Au13In2 (P-1) was studied in r²SCAN, where its D(E_F) with spin-orbit interaction equals 0.30 per eV per atom.
NiRh3Ir (P-1) was studied in r²SCAN, where its D(E_F) with spin-orbit interaction equals 1.23 per eV per atom and its cohesive energy per atom with spin-orbit coupling (SOC) equals 5.33 eV per atom.
Within r²SCAN, Ac2Sc2Si2C (I4/mmm) is found to have a D(E_F) with spin-orbit interaction of 0.07 per eV per atom.
Sc3Ir4Ga (R-3m) was studied in r²SCAN, where its D(E_F) with spin-orbit interaction equals 0.02 per eV per atom.
Zn2Ga2Sn (I4/mmm) was studied in r²SCAN, where its D(E_F) with spin-orbit interaction equals 0.31 per eV per atom.
Pt5B (P21/c) was studied in r²SCAN, where its D(E_F) with spin-orbit interaction equals 0.65 per eV per atom and its cohesive energy per atom with spin-orbit coupling (SOC) equals 5.41 eV per atom.
Within r2SCAN+rVV10, In2UTe3 (C2/m) is found to have a D(E_F) with spin-orbit interaction of 0.35 per eV per atom.
Within r²SCAN, SrIrSn2 (Cmcm) is found to have a D(E_F) with spin-orbit interaction of 0.44 per eV per atom.
Within r²SCAN, NbW4 (C2/m) is found to have a D(E_F) with spin-orbit interaction of 0.35 per eV per atom and a cohesive energy per atom with spin-orbit coupling (SOC) of 7.39 eV per atom.
Within r²SCAN, ordered SrAg2Sn0.5Ge1.5 (P-4m2) is found to have a D(E_F) with spin-orbit interaction of 0.38 per eV per atom.
Within r²SCAN, Zn3Ga3Sn (P63/mmc) is found to have a D(E_F) with spin-orbit interaction of 0.33 per eV per atom.
Within r²SCAN, Ag2Ga10Sn (Fmmm) is found to have a D(E_F) with spin-orbit interaction of 0.34 per eV per atom.